We ran detailed balance with unit sticking on rev-vdW-DF2 on N<sub>2</sub>H<sub>4</sub> adsorbed on the Mo(111) surface (remark: this method missed its lab check on binding energies) and found that its log10 of the desorption rate constant in s⁻¹ (200 °C) is 1.8, its log10 of the desorption rate constant in s⁻¹ (300 °C) is 4.4 and its log10 of the desorption rate constant in s⁻¹ (400 °C) is 6.2.